Calculated properties

Within r2SCAN+rVV10, a 2D sheet of monoclinic CoITe [#12] (1-layer) is found to have an electron affinity of 4.22 eV.

A thin (110)-oriented layer of MgTe2Zn (around 11 Å in thickness) was studied in r2SCAN, where its electron affinity equals 3.17 eV.

Within HSE06, the (1 0 1) surface of tetragonal Hf2La2O5Se2 [#139] (8.0-Å-thick slab) is found to have an electron affinity of 1.68 eV.

Within PBEsol, the (1 0 0) surface of orthorhombic GeSi [#51] (d_slab = 7.8 Å, hydrogen termination) is found to have an electron affinity of 3.51 eV.

The (11-20) surface of rhombohedral AsB4P2Sb [#160] (6.7-Å-thick slab) was studied in r2SCAN+D4, where its electron affinity equals 4.78 eV.

The (010) surface of Ba3Mg2As4 [C2/m] (9.1 Å film) was studied in HSE06, where its electron affinity equals 2.54 eV.

The (0 1 0) surface of orthorhombic AsBaCaCdP [#36] (8.6-Å-thick slab) was studied in r2SCAN, where its electron affinity equals 1.50 eV.

The (100) surface of Ag2GeS3 [Imm2] (7.6 Å film) was studied in PBEsol, where its electron affinity equals 4.87 eV.

Within HSE12s, the (1 0 0) surface of orthorhombic Cd3Se2Te3Zn2 [#44] (8.7-Å-thick slab) is found to have an electron affinity of 3.65 eV.

Within r2SCAN, the (0 1 0) surface of monoclinic AsRuSb [#14] (12.8-Å-thick slab) is found to have an electron affinity of 4.80 eV.

Within LDA, a 2D sheet of trigonal GaInSe2 [#156] (1-layer) (remark: doubtful) is found to have an electron affinity of 4.58 eV.

The (010) surface of BaHOCl [Pnma] (9.5 Å film) was studied in r2SCAN, where its electron affinity equals 0.74 eV.

The (1 0 0) surface of orthorhombic Bi2Ca2Cd [#36] (4.7-Å-thick slab) was studied in HSE06, where its electron affinity equals 3.63 eV.

Within r2SCAN, the (0 1 0) surface of monoclinic AsBi3S3 [#11] (8.2-Å-thick slab) is found to have an electron affinity of 4.30 eV.

Within LDA, the (3 1 1) surface of cubic calcium fluoride (8.2-Å-thick slab) is found to have an electron affinity of 1.77 eV.

The (1 0 0) surface of tetragonal Br2Cl2Cs2Pb [#139] (11.2-Å-thick slab) was studied in r2SCAN, where its electron affinity equals 2.13 eV.